DFT results

| Compound | Space group | System | Method | Result | measured |
|---|---|---|---|---|---|
| MgZn5O6 | P-3m1 | at p = 6 GPa | DFT (r2SCAN) | lattice constant a 2.982 Å; lattice constant c 14.59 Å; density 6.610 g/cm³; mean distance to the nearest neighbour 2.104 Å; shortest distance from Zn to its first shell of neighbours 2.111 Å; longest distance from Zn to its first shell of neighbours 2.120 Å | - |
| Rh | Fm-3m | - | DFT (r2SCAN) | lattice constant a 3.805 Å; density 12.41 g/cm³; mean distance to the nearest neighbour 2.690 Å; mean distance from Rh to its 12 nearest neighbours 2.690 Å | a = 3.8 Å (fcc, 298 K), density 12.44 g/cm³ (at STP) |
| CaMg6Y | P-6m2 | - | DFT (r2SCAN) | lattice constant a 6.774 Å; lattice constant c 5.215 Å; density 2.202 g/cm³; mean distance to the nearest neighbour 3.233 Å | - |
| CaNi4O8 | R-3m | uniaxially strained by -1% along [0001] | DFT (r2SCAN) | lattice constant a 5.664 Å; lattice constant c 16.52 Å; density 4.371 g/cm³; mean distance to the nearest neighbour 1.918 Å; shortest distance from Ca to its first shell of neighbours 2.348 Å; longest distance from Ca to its first shell of neighbours 2.348 Å | - |